Task: estimate the HSE06 result for AlN2W (P3m1).
Answer: electronic DOS in a window of about ±0.4 eV centered on the Fermi energy 0.172 states/eV per atom

Task: estimate the PBEsol result for the (1 0 0) face of lithium carbodiimide (I4/mmm) (d_slab = 5.5 Å).
Answer: electron affinity χ 1.46 eV

Q: What does HISS give for the (10-10) face of Al2AsInP2 (P6_3mc) (d_slab = 3.5 Å)?
A: The electron affinity χ is 2.84 eV.

Q: What does r2SCAN give for Mo2NbSe8V (Pmm2)?
A: The electronic DOS in a window of about ±0.4 eV centered on the Fermi energy is 0.406 states/eV per atom, the degree of spin polarisation around EF is -19.99 % and the highest spin moment of any atom is 0.901 Bohr magnetons.